DFT results

compound & space group & theory & work function [eV] \\
\hline
C5 Y4(201) surface & Pbam & r2SCAN meta-GGA & 2.43 \\